Q: What does r2SCAN + Boltzmann transport give for D513 Cu2Al3(11-20) roughened by 0.5 monolayer of its own atoms on random lattice sites (mean of 2 samples, 142 Å² surface cell) (remark: this method missed its lab check on pure metals; a wider cell would probably scatter more)?
A: The drift-momentum loss fraction 1 − p on electron scattering (specular = 0) is 0.734, the dρ/d(1/t) per surface in the thick-film limit, averaged over transport directions is 20.86 μΩ cm nm, the resistivity increase due to surface scattering times film thickness, per surface, for thick films carrying current along [0001] is 24.90 μΩ cm nm and the resistivity increase due to surface scattering times film thickness, per surface, for thick films carrying current along [1-100] is 16.80 μΩ cm nm.